Calculated properties

According to r²SCAN, monoclinic Zn2Ge2P3Bi in C2, No. 5 has a direction-averaged hole mass mh (harmonic mean) of 0.206 m0.
According to r2SCAN+rVV10, rhombohedral barium bismuth sulfide (BaBi2S4) in R-3m, No. 166 has a direction-averaged hole mass mh (harmonic mean) of 0.906 m0.
According to MS1, monoclinic Ba2La2Ag2SeS5 in Cm, No. 8 (remark: doubtful) has a direction-averaged hole mass mh (harmonic mean) of 0.638 m0.
According to vdW-DF-C09, tetragonal La2Hf2O5Se2 in I4/mmm, No. 139 has a direction-averaged hole mass mh (harmonic mean) of 0.541 m0.
At the AM05 level, SrCaTe6 in P-4 shows a direction-averaged hole mass mh (harmonic mean) of 0.266 m0.
According to r²SCAN, monoclinic Mg3ZnSe3Te in Pm, No. 6 has a direction-averaged hole mass mh (harmonic mean) of 0.423 m0.
At the r²SCAN level, trigonal Al6P3AsSb2 in P3m1, No. 156 shows a direction-averaged hole mass mh (harmonic mean) of 0.286 m0.
At the GGA-PBEsol level, tetragonal caesium tellurate (Cs2TeO4) in I4/mmm, No. 139 shows a direction-averaged hole mass mh (harmonic mean) of 1.638 m0, a Hill shear modulus of 29.13 GPa, a Hill Young's modulus EH of 69.95 GPa, an elastic tensor component C11 of 148.0 GPa and an elastic tensor component C12 of 24.89 GPa.
According to r2SCAN+D3(BJ)-ATM, monoclinic aluminum gallium vanadium oxide (AlGaV2O8) in C2/m, No. 12 has a direction-averaged hole mass mh (harmonic mean) of 1.832 m0, a highest phonon frequency at q = 0 for the cell used in the calculation of 980.2 cm⁻¹ and a formation energy referenced to the Cmcm phases of GaVO4 and AlVO4 of -0.499 meV atom⁻¹.
According to r²SCAN, orthorhombic magnesium zinc mercury telluride (MgZn2Hg2Te5) in Imm2, No. 44 has a direction-averaged hole mass mh (harmonic mean) of 0.198 m0.
At the GGA-PBEsol level, AgZnInS3 in Cm (remark: doubtful) shows a direction-averaged hole mass mh (harmonic mean) of 0.975 m0.
According to r²SCAN, rhombohedral Ba2La4S7O in R3m, No. 160 has a direction-averaged hole mass mh (harmonic mean) of 1.544 m0, a highest phonon frequency at q = 0 for the cell used in the calculation of 310.5 cm⁻¹ and a formation energy referenced to the Fd-3m phases of BaLa2O4 and BaLa2S4 of 25.53 meV atom⁻¹.
At the MS0 level, cubic Ca2SiGeO6 in Fm-3m, No. 225 (remark: doubtful) shows a direction-averaged hole mass mh (harmonic mean) of 0.921 m0.
At the r²SCAN level, cubic barium calcium gold antimonide (BaCaAuSb) in F-43m, No. 216 shows a direction-averaged hole mass mh (harmonic mean) of 0.237 m0.
According to r2SCAN+SOC, triclinic InPS2Se2 in P1, No. 1 (remark: doubtful) has a direction-averaged hole mass mh (harmonic mean) of 0.804 m0.
According to AM05, Pb2F2ClBr in P4mm has a direction-averaged hole mass mh (harmonic mean) of 1.193 m0.